Calculations on Zn₂GePbP₄ (I4̄) with DFT-HSE06 (remark: doubtful) yield an effective mass of electrons of 0.33 m_0.
With DFT-HSE06, we obtain for Cd₃Y₄Fe₂ (P2/m) (treated as non-magnetic) an electronic density of states near the Fermi level (within about 0.4 eV) of 0.551 states/eV per atom.
With PET-MAD-S 1.6 (machine-learned potential), we obtain for Sc₂FeRu₃C₂P₂ (Cm) ((100) biaxial strain, ε = +1.6%) a V/N of 13 Å3/atom.
With HSE06+D3(BJ), we obtain for Li₂Al₂Se₃Te (Pm) (in the unit cell of In₂Al₂Se₃Te) a computed band-gap energy of 1.9 eV.
With rev-vdW-DF2, we obtain for Mg2CdSn3O6 (Cm) (+4.5% shear strain between [100] and [010]) an effective mass of electrons of 0.30 m_0.
With DFT-HSE06, we obtain for SiS2 (P6322) a computed E_g^dir of 2.787 eV and a hole effective mass m_h* harmonically averaged over directions of 0.816 m_0.
Calculations on W2SSe2Te (P3m1) (+0.8% biaxial strain in the (0001) plane) with HSEsol yield a computed band-gap energy of 0.9 eV.
With MACE-MPA-0 (machine-learned potential), we obtain for Ba₃Bi₂O₇ (I4/mmm) a ΔE_f of -2.1 eV/atom.
Calculations on TiRuPtZn (F4̄3m) with AM05 yield an electronic density of states near the Fermi level (within about 0.4 eV) of 0.206 states/eV per atom.
Calculations on Rb₂TlScCl₆ (P4/mmm) with PET-OMat-S (machine-learned potential) yield a ΔE_f of -1.9 eV/atom.
With AM05, we obtain for NbMn₂Ga (Fm3̄m) (magnetic ordering: ferromagnetic) a computed band-gap energy of 0.0 eV.
Calculations on Ni₂Pd₂Au₃In₂ (P1) (atomic ordering with Cm symmetry) with DFT-r2SCAN yield a V/N of 16 Å3/atom.
With r2SCAN+D3(BJ), we obtain for HfSSe (C2/m) (under 1.5 GPa pressure) an effective mass of electrons of 0.54 m_0.
Calculations on Zr2RuGe2 (P4/mbm) (+1% uniaxial strain along [110]) with r2SCAN+SOC yield a V/N of 18 Å3/atom.
With DFT-PBEsol, we obtain for wolframite-type NiMoO₄ (ε_[010] = +1.6%, uniaxial) a magnetic moment of 0.3 μB/atom.
Calculations on Zr₃Pd₂Ni₂Bi₂P₂ (Pm) with DFT-r2SCAN yield a ΔE_f of -0.7 eV/atom.
With DFT-PBEsol, we obtain for Sc₄FeCu₃ (Pmmm) a crystal density of 5.520 g/cc, a mean nearest-neighbor separation of 2.701 Å, a lattice parameter along the a axis of 3.168 Å, a b-axis length of 4.521 Å, a lattice constant c of 8.954 Å and an avg. 1NN shell distance (Sc site) of 2.898 Å.
With DFT-HSE06, we obtain for In₅Ga₃N₈ (C2/m) a ΔE_f of 0.2 eV/atom.
With LAK, we obtain for LaFeO3 (P4/mbm) a computed band-gap energy of 0.0 eV.
With DFT (LDA), we obtain for InGaB2As4 (Cm) (at 5 GPa) a V/N of 17 Å3/atom.
Calculations on SnGeSc4S8 (R3m) with DFT-r2SCAN yield a V/N of 23 Å3/atom.
Calculations on InGa₅P₂Sb₄ (P3m1) (in the unit cell of InGa₅P₂As₄) with DFT-r2SCAN yield an electronic density of states near the Fermi level (within about 0.4 eV) of 0.088 states/eV per atom.
Calculations on HgTeSe₂ (C2/m) with optB88-vdW yield a ΔE_f of -0.1 eV/atom.
With SCAN, we obtain for Zr₂HfS₂Se₄ (P3m1) ((0001) biaxial strain, ε = +0.75%) a computed E_g^dir of 1.288 eV.